PBE predicts that ReMoO6 (P21/m) has a ⟨d⟩ from the Re site to its 5 NNs of 1.874 Å.